| Compound | Symmetry | Method | Mean net atomic charge of Hg from Bader analysis [e] | Mean net atomic charge of Sn from Bader analysis [e] | Mean net atomic charge of Br from Bader analysis [e] |
|---|---|---|---|---|---|
| Br8Hg2Sn | C2/m | r²SCAN+rVV10 | 0.71 | 1.76 | -0.40 |